Sc$_3$BC$_3$ in P4/mmm, no. 123, neutral C vacancy (V$_{C}$) (next to 6 Sc), 28 atoms per supercell | DFT (r2SCAN) | density of states within about 0.4 eV of the Fermi level 0.299 states/eV per atom
BaMgCuAs$_2$ in I$\bar{4}$m2, no. 119 | DFT (r2SCAN) | density of states within about 0.4 eV of the Fermi level 0.466 states/eV per atom
CrTi$_2$Ge$_2$ in P4/mbm, no. 127, W substitutional on Ti (W$_{Ti}$), 1 in every 12 substituted | hybrid DFT (HSE06) | density of states within about 0.4 eV of the Fermi level 0.335 states/eV per atom
Ag$_5$Cu$_3$ in C2/m, no. 12, Mn substitutional on Cu (Mn$_{Cu}$) (12-fold site), 1 in every 9 substituted | DFT (r2SCAN) (remark: doubtful) | density of states within about 0.4 eV of the Fermi level 0.273 states/eV per atom
Ca$_4$Zr$_3$TaN$_8$ in R$\bar{3}$m, no. 166 | DFT (PBEsol) | density of states within about 0.4 eV of the Fermi level 0.127 states/eV per atom
MoAl5 in R-3c, Bi atom occupying an Al lattice site (next to 10 Al and 2 Mo), 2.5% Bi | DFT-LDA | density of states within about 0.4 eV of the Fermi level 0.317 states/eV per atom
ZrGa2Al in I-4m2, neutral Zr-on-Al antisite, 36-atom cell | DFT (PBEsol) | density of states within about 0.4 eV of the Fermi level 0.349 states/eV per atom
BaMgAl in P4/nmm | MGGAC | density of states within about 0.4 eV of the Fermi level 0.660 states/eV per atom
AlB2N2P in P3m1, Si substituting for N (site 2 of 4), 6.25% Si | r²SCAN+rVV10 | density of states within about 0.4 eV of the Fermi level 0.083 states/eV per atom
ordered Hf$_{0.5}$Ti$_{0.5}$In$_{0.5}$Al$_{0.5}$ in P4mm, no. 99, Nb substitutional on Hf (Nb$_{Hf}$), 1 in every 8 substituted | DFT (r2SCAN) | density of states within about 0.4 eV of the Fermi level 0.674 states/eV per atom
VNi$_7$ in P$\bar{6}$m2, no. 187, neutral Ni vacancy (Vac$_{Ni}$) (site 2 of 3), 24 atoms per supercell | DFT (PBEsol) | density of states within about 0.4 eV of the Fermi level 1.537 states/eV per atom
Zr$_2$Co$_6$B in Fm$\bar{3}$m, no. 225, Cu substitutional on Co (Cu$_{Co}$), 1 in every 24 substituted | DFT (r2SCAN) | density of states within about 0.4 eV of the Fermi level 0.413 states/eV per atom | spin polarisation near the Fermi level -51.97 % | net spin moment of the cell 9.451 μB | largest spin moment on one atom 0.920 μB
Ti3Mo3PtAl in R3, Ga substituting for Al, 1 in 4 | r²SCAN+SOC | density of states within about 0.4 eV of the Fermi level 0.867 states/eV per atom
Sr4Mg3 in Cmmm, Zn substituting for Mg, 1 in 12 | hybrid DFT (HSE06) | density of states within about 0.4 eV of the Fermi level 0.884 states/eV per atom
KTiS$_2$ in R$\bar{3}$m, no. 166 | DFT (r2SCAN) | density of states within about 0.4 eV of the Fermi level 0.619 states/eV per atom
Zr$_4$CuC$_2$N in R$\bar{3}$m, no. 166, neutral Cu-on-N antisite defect (Cu$_{N}$), 32 atoms per supercell | BEEF-vdW | density of states within about 0.4 eV of the Fermi level 0.454 states/eV per atom
BaSrZnAl in R3m, neutral O interstitial, 28-atom cell | v2-sregTM | density of states within about 0.4 eV of the Fermi level 0.919 states/eV per atom
ZrNiCuAl in P$\bar{6}$m2, no. 187, Hf substitutional on Zr (Hf$_{Zr}$) (8-fold site), 1 in every 8 substituted | optB86b-vdW | density of states within about 0.4 eV of the Fermi level 0.588 states/eV per atom
Sc8SiAs3Te4 in R-3m, neutral As-on-Sc antisite (next to 3 As and 3 Te), 32-atom cell | r²SCAN+SOC | density of states within about 0.4 eV of the Fermi level 0.374 states/eV per atom
Mg$_4$Ag$_5$Bi in P4/mmm, no. 123 | HSE12 (remark: doubtful) | density of states within about 0.4 eV of the Fermi level 0.211 states/eV per atom
TiAuAlGa in Pmmm, no. 47 | r²SCAN+rVV10 | density of states within about 0.4 eV of the Fermi level 0.456 states/eV per atom
LaFeRuGe$_2$ in I$\bar{4}$m2, no. 119 | hybrid DFT (HSE06) | density of states within about 0.4 eV of the Fermi level 0.394 states/eV per atom
CaCu$_3$Ir$_4$O$_{12}$ in Im$\bar{3}$, no. 204 | DFT (PBEsol) | density of states within about 0.4 eV of the Fermi level 0.690 states/eV per atom
Sc$_2$IrCu in Fm$\bar{3}$m, no. 225, neutral Cu vacancy (V$_{Cu}$), 32 atoms per supercell | vdW-DF3-opt2 | density of states within about 0.4 eV of the Fermi level 0.631 states/eV per atom
C15 NbCr2 in Fd-3m | BEEF-vdW | density of states within about 0.4 eV of the Fermi level 1.172 states/eV per atom
Ta$_4$Mn$_5$Al in P4/mmm, no. 123, neutral Ta vacancy (V$_{Ta}$) (8-fold site), 40 atoms per supercell | SOGGA | density of states within about 0.4 eV of the Fermi level 0.834 states/eV per atom | spin polarisation near the Fermi level -41.72 %
ScZn$_2$ in P6$_3$/mmc, no. 194, Mg substitutional on Zn (Mg$_{Zn}$) (6-fold site), 1 in every 24 substituted | hybrid DFT (HSE06) | density of states within about 0.4 eV of the Fermi level 0.584 states/eV per atom
Ba$_4$Ag$_3$Ga in Pmm2, no. 25 | hybrid DFT (HSE06) | density of states within about 0.4 eV of the Fermi level 0.668 states/eV per atom
VMoNbS$_6$, neutral S vacancy (Vac$_{S}$) (next to 1 Nb and 2 V) in a sheet, 27 atoms per supercell | DFT (PBEsol) (remark: doubtful: the moment doesn't fit the electron count, so bands are partly filled on this k-mesh) | density of states within about 0.4 eV of the Fermi level 0.387 states/eV per atom | spin polarisation near the Fermi level -1.72 % | net spin moment of the cell 1.462 μB | largest spin moment on one atom 0.299 μB
Mo3Zn in Pm-3n, neutral H interstitial, 32-atom cell | DFT (r2SCAN) | density of states within about 0.4 eV of the Fermi level 0.603 states/eV per atom
Ti2Ta2Ru3Cu in R3m, Ag substituting for Cu, 1 in 4 | DFT (PBEsol) | density of states within about 0.4 eV of the Fermi level 0.777 states/eV per atom
ordered Hf$_{0.5}$Ti$_{1.5}$Ga in Pmc2$_1$, no. 26 | HSE03 | density of states within about 0.4 eV of the Fermi level 0.750 states/eV per atom